When TiVSi4 (space group F222) is calculated with DFT-PBE, the cell length a is 4.692 Å, the lattice parameter b is 8.126 Å, the c is 8.461 Å, the density is 4.348 g/cm^3 and the average nearest-neighbor distance is 2.502 Å.